Pt₂CoFe (P4/mmm, #123) by AM05+SOC → net spin moment 1.35 μ_B/atom
GaCo₂Fe₂ (R3̄m, #166) by HSE03 → net spin moment 1.82 μ_B/atom
CrVCa₂F₁₀ (P1̄, #2), under an applied pressure of 6 GPa by DFT-r2SCAN → net spin moment 0.36 μ_B/atom
PbRh₂Cr (I4/mmm, #139) by DFT-HSE06 → net spin moment 0.00 μ_B/atom
Co₇Nb₆ (R3̄m, #166), same cell size and shape as Nb₆Pd₇ by DFT-PBEsol → net spin moment 0.16 μ_B/atom
Fe3CoPtNi (P4mm) by DFT-PBEsol → net spin moment 1.80 μ_B/atom
NbTi₂CrN₄ (R3m, #160) by DFT-PBEsol → net spin moment 0.24 μ_B/atom
MnFe3Ni8 (Fmmm), +3% shear strain between [001] and [010] by DFT-r2SCAN → net spin moment 1.53 μ_B/atom
BaFeGeO6 (P312) by PBEsol+SOC → net spin moment 0.22 μ_B/atom
hexagonal Laves phase Co₃Mn₂Ge, under biaxial strain of -0.5% in the (112̄0) plane by DFT-PBEsol → net spin moment 1.63 μ_B/atom
NiCuSr₂O₃Se (P4/nmm, #129) by DFT-PBEsol → net spin moment 0.14 μ_B/atom
Al₂Rh₃Ni₃ (Pmmm, #47), same cell size and shape as Pt₃Rh₃Al₂ by DFT (LDA) → net spin moment 0.00 μ_B/atom